Simulation summary

Mg8Be7GeTe16 (I-4), (100) surface plane by r²SCAN → surface energy 0.3 J/m2
NiPtSn4 (P4/mmm) by r²SCAN → bulk modulus 99 GPa